First-principles data

We ran r2SCAN + harmonic transition-state theory on N migration by the interstitial mechanism in HfB2 in P6/mmm (in the slowest direction, along [001]) (remark: not checked against measurements; a lower path may have been missed) and found that its log10 of the diffusion coefficient in m²/s at 100 °C is -26.2, its log10 of the diffusion coefficient in m²/s at 400 °C is -17.4, its log10 of the diffusion coefficient in m²/s at 800 °C is -13.3, its activation energy for diffusion from the Arrhenius slope at 400 °C is 1.46 eV and its log10 of the diffusion pre-exponential factor D0 (m²/s) at 400 °C is -6.5.